First-principles data

## Al-doped polar orthorhombic HfO2 (Pca2₁) with Al on 6.25% of cation sites, compensating vacancies on 1.56% of O sites, and the dopants filling adjacent cation planes normal to b in turn, stress-free, Hf30Al2O63 cell, uniform polarization reversal with the polar and spacer layers swapping roles
DFT-PBEsol results
remark: the same calculation in r2SCAN+rVV10 missed its lab check; another path to the same state is lower; real films switch at far lower fields
intrinsic switching field from the maximum slope of the energy path, forward: 13.2 MV/cm
theoretical intrinsic coercivity from the steepest slope of the polarization-reversal path, backward: 11.0 MV/cm